DFT results

## gaseous BMe2(NH2), name: aminodimethylborane
binary-encounter-Bethe (BEB) theory on Hartree-Fock orbitals with an ωB97M-V threshold results
remark: not checked against measurements
peak total electron-impact ionization cross section: 10.2 Å²
electron energy at the peak of the ionization cross section: 75 eV

## pristine Ru(0001), ordered monolayer of the alcohol C8H18O (R-OH → RO* + ½ H2, R = octyl), packing density 4.54 molecules/nm², 2 per supercell
BEEF-vdW on rev-vdW-DF2 geometries results
remark: not checked against measurements
reaction energy per molecule (from the uncoated surface and the gas, negative if favourable): -0.88 eV
work function of the uncoated surface: 5.23 eV